Simulation summary

Crystal; Symmetry; System; Theory; Remark; Result
Si(100)-(2×1), with one F on each dimer atom; -; "etch step (*Ge)SiF3 + HF(g) → *GeH + SiF4(g) (HF breaking the last Si-Ge back bond; once the site has reacted with 2 F2; Ge in place of three of the site's Si neighbours), 1.18 nm² cell"; r2SCAN+rVV10; -; "ΔZPE of adsorption before reaction 0.08 eV; zero-point vibrational energy correction to the overall reaction energy, separated reactants to separated products 0.01 eV"
bond-breaking step that turns adsorbed AlH2Cl into adsorbed AlHCl plus hydrogen adatom on Al/Rh-terminated RhAl(110); -; -; r2SCAN+rVV10//rev-vdW-DF2; "the same calculation in rev-vdW-DF2 missed its lab check; an earlier saddle may be higher"; "forward barrier Ea,fwd, referenced to the adsorbed reactant 0.02 eV; apparent activation energy relative to the gas-phase reactant -3.61 eV"
amorphous In-Ga-Zn oxide (In:Ga:Zn = 1:1:2); -; Ga atom (bonded to 4 O at 1.80 to 1.92 Å) (the higher in coupling of 2 such), defect-free, quenched sample 2; r2SCAN; "such values missed their lab check; a learned potential made the glass"; "⁷¹Ga QCC (C_Q) 23.7 MHz; EFG asymmetry parameter η 0.35"
diamond-cubic germanium; -; substitutional cobalt atom, in its lowest form at each charge; HSE06; -; "change in charged-state formation energy at EF = VBM, q = -1, hydrostatic ΔV/V = -1.5% -10 meV; change in charged-state formation energy at EF = VBM, q = -1, hydrostatic ΔV/V = +1.5% 6 meV; change in defect formation energy at -2% biaxial strain in the (001) plane, most favorable orientation, charge state -1, Fermi level at the VBM -230 meV; change in defect formation energy at +2% biaxial strain in the (001) plane, most favorable orientation, charge state -1, Fermi level at the VBM -296 meV; ΔE_form (+1% strain, uniaxial stress ∥ [110], q = -1, EF at VBM, most stable orientation) -69 meV"
amorphous MoO3 with 4.1 OH per nm² (a model of molybdenum's native oxide) versus amorphous Si3N4 with 4.3 NH2 and 4.3 NH per nm²; -; initial uptake of bis(acetylacetonato)dioxomolybdenum with no inhibitor, precursor at 10 Pa; transition-state theory on optB88-vdW//r2SCAN+rVV10 (no better than guessing on published processes); "r2SCAN+rVV10 missed its lab check on sticking probabilities; first steps on ideal surfaces, not a film's selectivity; one patch of a glass that a learned potential made; the limits are for a further step that takes 1 s or no time; the slab has a lower form; this approach missed its lab check on selectivity; uptake on Si3N4 may be too low; uptake on oxidised Mo is rough"; "lower bound of log10 of the oxidized-Mo-to-Si3N4 uptake-rate ratio at 250 °C -7.0; lower bound of log10 of the oxidized-Mo-to-Si3N4 uptake-rate ratio at 350 °C -6.1; upper limit of log10 of the uptake rate on oxidized Mo over that on Si3N4 at 250 °C 0.8; upper limit of log10 of the uptake rate on oxidized Mo over that on Si3N4 at 350 °C 0.6"
W_5 on TiN(111):F, with F in all sites of the next N layer; -; -; r2SCAN+rVV10; "an idealized termination; this method missed its lab check; reactions weren't searched for, so a lower one may exist"; energy of the surface-bond-breaking configuration relative to the lowest-energy intact configuration -6.72 eV
amorphous In-Ga-Zn oxide (In:Ga:Zn = 2:1:2); -; "In atom (bonded to 5 O; 3.36 Å from the defect) at interstitial H (charge -1; as a hydroxyl; nearest metals Zn at 2.6 Å, In at 2.7 Å, In at 2.7 Å, Zn at 2.9 Å and In at 2.9 Å)"; r2SCAN; "such values missed their lab check, which had only other elements; a learned potential made the glass; it may ionize in a larger cell; metals trap two of the electrons, and in HSE06 such forms are almost never as stable as charge +1"; "¹¹⁵In C_Q 326 MHz; EFG asymmetry parameter η 0.68"
SiH2N(CH3)2* dissociation to SiHN(CH3)2* + H* on Si-terminated IrSi(011) (cell axes ordered b < a < c); -; -; RPBE//rev-vdW-DF2; not checked against measurements; reaction energy relative to isolated adsorbed species, without coadsorbate interactions -0.20 eV
a-InGaZnO (In:Ga:Zn = 3:1:2); -; "O atom (of a hydroxyl; neighbours Zn at 2.02 Å (which has 4 O), In at 2.13 Å (5 O), In at 2.38 Å (5 O); H at 0.970 Å; 0.97 Å from the defect) at interstitial H (charge +1; as a hydroxyl; nearest metals Zn at 2.5 Å, In at 2.5 Å, Zn at 2.7 Å, In at 2.8 Å and Ga at 3.5 Å)"; r2SCAN with a full core hole; "such values missed their lab check; a learned potential made the glass; includes a lasting rearrangement of the glass"; "O K-edge XAS onset shift vs. the same atom in the defect-free structure 1.75 eV; O K-edge NEXAFS centroid shift referenced to the same atom without the defect 0.74 eV"
a-InGaZnO4 (cooling rate 270 K/ps); -; "O atom (bonded to 1 Ga and 3 Zn; 3.17 Å from the defect) at an O vacancy (charge 0; the missing O was bonded to 1 In and 2 Zn; nearest metals Zn at 1.7 Å, Zn at 1.7 Å, In at 2.5 Å, Ga at 3.6 Å and Zn at 3.6 Å)"; LAK on r2SCAN geometries; "such values missed their lab check; a learned potential made the glass"; oxygen-17 quadrupolar coupling C_Q -3.20 MHz
cobalt aluminide (CoAl); No. 221; unsupported 1.4-nm-thick nanosheet with (110) faces, made, 7 atomic layers; PBEsol; -; "optimized spacing between layers 1 and 2, counted from the top surface 2.013 Å; optimized spacing between layers 2 and 3, counted from the top surface 1.989 Å; optimized spacing between layers 3 and 4, counted from the top surface 1.995 Å"
W; Pm-3n; interstitial H, most stable site, H next to 4 W; r2SCAN; -; "lowest of the three local vibrational mode energies of H (host atoms fixed) 134 meV; H LVM energy (middle of 3 modes, fixed host) 170 meV; highest vibrational mode energy ħω of H (host atoms fixed) 170 meV"